Calculated properties

HfCl4 adsorbed on a full inhibitor layer of bis(dimethylamino)dimethylsilane (bound by SiMe2(NMe2)2 + H* → SiC4H12N* + C2H7N; 0.7 per nm²) on methylated amorphous SiO₂ as a model for SiOCH, with 2.8 Si–CH₃ nm⁻² and 1.4 OH nm⁻² (1.45 nm² periodic slab model) was studied in transition-state theory on r2SCAN+rVV10 (remark: not checked against measurements; one patch of a glass that a learned potential made; the slab may have a lower form; with estimated vibrations), where its Arrhenius activation energy of molecular desorption (250 °C) equals 0.36 eV, its log10 of the prefactor of molecular desorption in s⁻¹ (250 °C) equals 16.5, its log10 of the rate constant of molecular desorption in s⁻¹ (150 °C) equals 12.1 and its log10 of the rate constant of molecular desorption in s⁻¹ (250 °C) equals 13.0.
Butanal adsorbed on β-Si3N4(0001) with 6.0 OH and 6.0 NH per nm² (1.50 nm² cell) was studied in transition-state theory on HSE06-D3(BJ)//r2SCAN+rVV10 (remark: not checked against measurements; the slab has a lower form), where its Arrhenius activation energy of molecular desorption (250 °C) equals 0.63 eV, its log10 of the rate constant of molecular desorption in s⁻¹ (150 °C) equals 9.2, its log10 of the rate constant of molecular desorption in s⁻¹ (250 °C) equals 10.7, its log10 of the rate constant of molecular desorption in s⁻¹ (350 °C) equals 11.6 and its log10 of the rate constant of molecular desorption in s⁻¹ (450 °C) equals 12.3.